Calculated properties

Q: What does v2-sregTM give for the (101) NbCo3Al2 surface (P4/mmm) (d_slab = 10.6 Å)?
A: The computed electronic band gap is 0.00 eV.

Task: estimate the DFT-PBEsol result for Si substituting for Zn in LiNbO3-type ZnGeO3 (R3c) (1 in 8).
Answer: substitution energy E_sub -0.89 eV

Task: estimate the MACE-MPA-0 (machine-learned potential) result for a neutral C vacancy (V_C) in Zr2AuC (P6_3/mmc) (32-atom cell, μi = μi(pure element)).
Answer: formation energy E_f 2.40 eV

Q: What does mBEEF give for LiSr4Ta3O12 (Im-3m)?
A: The electron band mass is 0.78 m_e.